HSE06 hybrid DFT run on Ti3NbCu2 in P4/mmm (remark: doubtful: it includes the strain energy of another functional's geometry) finished: ΔH_f = 0.09 eV/atom
DFT (PBEsol) run on ScInTe2 in P-6m2, 2 + 2 superlattice finished: ΔH_f = -0.78 eV/atom
r2SCAN meta-GGA run on LaCN2Br in P2_1/m, No. 11 finished: ΔH_f = -1.42 eV/atom
r2SCAN meta-GGA run on lanthanum platinum gallium nitride (LaPtGaN) in P4/nmm, No. 129 finished: ΔH_f = -1.18 eV/atom
DFT (PBEsol) run on intermetallic PdCuIn2Bi in P3m1, No. 156 finished: ΔH_f = -0.11 eV/atom
DFT (PBEsol) run on MgTaAu2 in P4/mmm finished: ΔH_f = -0.30 eV/atom
DFT-LDA run on intermetallic Zr8Rh2FeNi in P42_12, No. 90, 2/2 superlattice (remark: doubtful: it includes the strain energy of another functional's geometry) finished: ΔH_f = -0.40 eV/atom
HSE06 hybrid DFT run on calcium silver gold oxide (Ca4AgAuO6) in C2/m, No. 12, 1/1 superlattice (remark: doubtful: it includes the strain energy of another functional's geometry) finished: ΔH_f = -1.97 eV/atom